Computed values

Crystal	System	Functional	Cd-N(amino) bond length [Å]	Cd–O(hydroxide) bond distance [Å]	Minimum Cd–O(H2O) bond distance [Å]	Longest Cd–O(H2O) bond [Å]
aqueous [Cd(C2H7NO)(OH)(H2O)4]⁺	octahedral, singlet, ligand bound by 1 amine N, protonated at alcohol O; ligand, in any protonation state: ethanolamine	B3LYP-D4/C-PCM with no outer waters	2.333	2.213	2.396	2.454